Simulation summary

cubic WFeCoSi [#216] | PET-OMat-S (machine-learned potential) | arithmetic mean of the Voigt and Reuss shear moduli: 63.01 GPa | aggregate Young's modulus Y (VRH): 174.2 GPa | elastic stiffness coefficient c11: 290.2 GPa | elastic stiffness coefficient c12: 224.8 GPa | elastic stiffness coefficient c44: 97.58 GPa | Voigt-Reuss-Hill Poisson ratio ν_VRH: 0.382